DFT results

| Compound | Space group | Case | Theory | Remark | Result |
|---|---|---|---|---|---|
| the second transition state in the aqueous cleavage of the Si-H bond of Si(OSiH3)3-H (a cluster model of silicon's native oxide) by water (helped by H3PO4) | - | 3 further explicit waters, etchant at 1 mol/L, associative path; at this point: Si-H breaks and 2 H transfers | ωB97M-V/SMD//B3LYP-D4 | - | Wiberg bond index of the Si–H bond to the leaving group 0.41; q_IAO(central Si) 1.75 e; net atomic charge of the leaving H from IAO population analysis -0.27 e |
| reaction NCHO* + O* → NCO* + OH* on the Cu(111) surface | - | - | harmonic transition-state theory on RPBE//rev-vdW-DF2 | - | log10 of the forward reaction rate per site in s⁻¹ at unit coverages and 200 °C 3.8; log10 of the forward reaction rate per site in s⁻¹ at unit coverages and 300 °C 5.5; log10 of the forward reaction rate per site in s⁻¹ at unit coverages and 400 °C 6.7; log10 of the reverse rate coefficient in s⁻¹ per surface site at 300 °C, for unit coverages of the reacting species -6.6 |
| borophosphosilicate glass with three B and two P to 14 Si (modelled as Si28B6P4O75) | - | one NH3 molecule, at one cell's bottleneck, in a ring of 8 Si, 1 B, 2 P and 11 O atoms, centred 2.25 Å from the nearest atom of the undisturbed glass, closest contact H to O 2.10 Å, at the transition state | r2SCAN+rVV10 | the glass is a bond-switching model; the barrier is only a lower bound for its path; a lower path may be missing | 7th highest harmonic eigenfrequency of the guest with the glass immobilised 450 cm⁻¹; 8th highest harmonic eigenfrequency of the guest with the glass immobilised 270 cm⁻¹; 9th highest harmonic eigenfrequency of the guest with the glass immobilised 250 cm⁻¹; 10th highest harmonic eigenfrequency of the guest with the glass immobilised 180 cm⁻¹; 11th highest harmonic eigenfrequency of the guest with the glass immobilised 160 cm⁻¹ |
| otherwise hydrogen-covered (0001̄) face of 4H-SiC with bilayer steps | - | reaction SiH3CH3(g) → SiH2CH3* + H* (dissociative adsorption) at two neighbouring atoms of a step's edge (bare Si and bare Si), surface supercell of 2.62 nm² | RPBE//r2SCAN+rVV10 | not checked against measurements; a structure isn't fully relaxed; its electronic state is in doubt | E_ads before reaction (negative = bound) 0.11 eV; ΔE_rxn from the separated reactants to the product -2.19 eV |
| zinc-blende GaAs | F-43m | Si on As's site, in its lowest form at each charge | DD-r2SCAN | - | V_rel (q = -1, EF = VBM) -0.7 Å^3; ΔV_rel (q = -1, EF = EC) -19.0 Å^3; biaxial strain coefficient of the formation energy ((001) plane, tensile strain positive) in charge state -1, Fermi energy at the valence-band maximum 4 meV/%; dE^f/dε under [110] uniaxial tension, charge state -1, EF = EV 2 meV/% |
| unsupported 5-cation-layer (111) slab cleaved from ferroelectric o-Hf₀.₅Zr₀.₅O₂ (Pca21) | - | 1 × (H⁺ attached to the negative side, F⁻ to the positive side) per 45 Å² cell, Hf and Zr occupying alternate planes, polar along c | r2SCAN+rVV10 | not checked against measurements | mean length of the bonds from OH to its 2 coordinating metal ions at the negative polar termination 2.20 Å; average Bader charge of OH coordinated to 2 cations on the negatively polarized surface -0.71 e |
| AlEt3 adsorbed on amorphous Al2O3 with 7.2 F per nm² | - | coverage 0.90 per nm², intact | r2SCAN+rVV10 | not checked against measurements; partly dissociated, with a bond stretched by over 18%; one small patch, and a learned potential made the glass; counts from the monomer, though the vapour can be largely dimers; the surface is metastable, as it has a lower form; a bond of the surface opens | adsorption energy E_ads (negative = exothermic) -1.69 eV |
| aqueous [Cu(NH₂OH)₂(H₂O)₄]²⁺ ion | - | octahedral, doublet, ligand bound by 1 O on N and 1 amine N, protonated at O on N and amine N; ligand, in any protonation state: hydroxylamine | ωB97M-V/SMD//B3LYP-D4 with 12 explicit outer waters | - | summed IAO partial charge of the outer waters 0.45 e |
| amorphous InGaZnO4 | - | Ga atom (with a share of the trapped electrons; neighbours O at 1.92, 1.93, 1.95 and 2.02 Å; nearest metal Zn at 3.07 Å; 1.85 Å from the defect) at an O vacancy (charge 0; the missing O was bonded to 3 In and 1 Ga; nearest metals Ga at 1.8 Å, In at 2.0 Å, In at 2.3 Å, In at 2.6 Å and Ga at 3.6 Å) | r2SCAN ΔSCF | not checked against measurements; a learned potential made the glass; it may ionize in a larger cell | Ga 2p XPS binding energy shift vs. the mean over Ga atoms in the defect-free film -0.22 eV |
| hafnon (hafnium silicate) | - | arsenic replacing oxygen (As_O) | DD-RSH-CAM | this method missed its lab check | (3+/+) CTL above the VBM 3.88 eV; (3+/+) CTL below the CBM 4.98 eV; (+/0) CTL above the VBM 4.41 eV; (+/0) CTL below the CBM 4.45 eV; (0/-) CTL above the VBM 5.42 eV; (0/-) CTL below the CBM 3.44 eV |
| Si(110) surface with each topmost Si atom bonded to one F atom | - | etch step (*Si)SiF3 + HF(g) → *SiH + SiF4(g) (HF breaking the last Si-Si back bond; once the site has reacted with 2 F2), in-plane cell area of 1.25 nm² | transition-state theory on rev-vdW-DF2//r2SCAN+rVV10 | r2SCAN+rVV10 missed its lab check on barriers; a higher saddle may lie on the way; a lower path may exist | log base 10 of the number of barrier crossings per second per open site from the gas at 25 °C and 1 Torr -23.5; log base 10 of the number of barrier crossings per second per open site from the gas at 250 °C and 1 Torr -12.4; log base 10 of the number of barrier crossings per second per open site from the gas at 600 °C and 1 Torr -6.4; base-10 logarithm of the first-order rate constant in s⁻¹ for reaction of the adsorbed reactant at 25 °C -17.3; base-10 logarithm of the first-order rate constant in s⁻¹ for reaction of the adsorbed reactant at 250 °C -5.0 |
| AlN(101̄0) passivated with one NH₂ group on every outermost Al and one H atom on every outermost N | - | band of the wag of NH2 bonded to Al and Hf (mixed with the twist of NH2 bonded to Al and Hf; one mode per cell) at the reacting site after the step N-H* + HfCl4 → N-HfCl3* + HCl, simulation cell of 0.9 nm² | HSE06-D3(BJ) | not checked against measurements; the product may have lower forms | IR intensity per cell with the field normal to the surface 38 km/mol |
| amorphous organosilicate dielectric (SiCOH) averaging 0.67 methyl groups per silicon atom (simulated as Si₂₇C₁₈O₄₅H₅₄) | - | one Kr atom, energetically preferred site in one glass model, centered 3.12 Å from the nearest atom of the unperturbed network, closest approach Kr–H at 3.15 Å | r2SCAN+rVV10 | not checked against measurements; the glass is a bond-switching model | solution energy E_sol (gas-phase reference, negative = bound) -0.23 eV; zero-point energy (ZPE) contribution to the energy of solution 0.00 eV |
| gaseous GeEtCl2⁺ | - | singlet, cation of: dichloro(ethyl)germanium | ωB97X-D3(BJ) | - | Hirshfeld charge q(Ge) 0.68 e; charge on the ethyl moiety from Hirshfeld population analysis 0.22 e; Hirshfeld charge per Cl atom 0.05 e |
| SiHCl2 adsorbed on Si-terminated MnP-type RhSi(011) (axes b < a < c) | - | - | rev-vdW-DF2 | some starts fell apart, so it may be short-lived | d(Cl_ads–Si_surf), shortest 2.52 Å; d(Si_ads–Rh_surf), shortest 2.30 Å; d(H_ads–Rh_surf), shortest 1.89 Å; r_max(Cl–Si), adsorbate-internal bonds 2.21 Å; d_Si–H of the adsorbed species 1.60 Å |
| W(CO)6 adsorbed on Ru(0001), with a full layer of H in fcc hollows | - | coverage 0.99 per nm², intact | vdW-DF2 | not checked against measurements | adsorption energy E_ads (negative = exothermic) -0.39 eV |
| zirconium diboride | P6/mmm | interstitial cobalt (Coᵢ) | optB86b-vdW on r2SCAN geometries | not checked against measurements; may not be converged with the cell's size; it pushes an atom of B off its site | impurity formation energy of Co with μ_Co = E_bulk(Co) 6.07 eV |
| bond breaking in a free BiBr molecule to give neutral Bi and Br atoms | - | - | ωB97M-V//ωB97X-D3(BJ) | not checked against measurements | bond strength (BDE, 0 K) 2.60 eV |
| clean AlAs(110) | - | band of the bend of AsH bonded to three Al (the lower in wavenumber of 2 such; one mode per cell) at the reacting site after the step AsH2C(CH3)3(g) → AsHC(CH3)3* + H* (at two bonded surface atoms (bare Al and bare As)), simulation cell of 1.4 nm² | DFT (PBEsol) | the product may have lower forms | harmonic frequency 505 cm⁻¹ |
| GeCl₃I⁻(g) → GeCl₂I(g) + Cl⁻(g) | - | - | ωB97M-V//ωB97X-D3(BJ) | not checked against measurements | fragmentation energy at 0 K 2.35 eV |
| reaction CHC* → CH* + C* on Ni/Si-terminated NiSi(010) (axes b < a < c) | - | - | RPBE//rev-vdW-DF2 | the saddle has no imaginary mode on a rigid slab; the barrier may be too low, as DFT didn't follow the whole path | barrier height from the adsorbed reactant to the transition state 0.88 eV |
| Ru(PF₃)₂* dissociation to Ru(PF₃)* + PF₃* on RuAl(100)-Al | - | - | harmonic transition-state theory on RPBE//rev-vdW-DF2 | an adsorbate has partly split | log10 of the reverse rate coefficient in s⁻¹ per surface site at 300 °C, for unit coverages of the reacting species 0.3 |
| the aqueous cleavage of the Si-O bond of Si(NHSiH3)2(OH)-OSiH3 (a cluster model of silicon oxynitride) by water | - | 3 further explicit waters, in pure water, associative path | r2SCAN-D4/SMD//B3LYP-D4 | this method missed its lab check; in ωB97M-V/SMD it lies below a neighboring minimum, so is no barrier from that side | G_rel of the 1st TS (Si–O formation with 2-fold H transfer, 25 °C, separated reactants as reference) 65.8 kJ mol⁻¹; ΔG(TS2, Si–O cleavage + H transfer) vs. separated reactants at 25 °C 73.6 kJ mol⁻¹ |
| N vacancy near the interface of pseudomorphic Al₀.₂₅Ga₀.₇₅N on GaN(0001) | - | 4.2 Å into GaN from interface 1, Ga-polarity (0001) face of GaN touching Al₀.₂₅Ga₀.₇₅N, 4 bonds to Ga | TASK | one site in one model; the same calculation in HSE06 missed its lab check | (+1/0) charge transition level above the VBM of GaN 2.69 eV; (0/-1) charge transition level above the VBM of GaN 2.72 eV |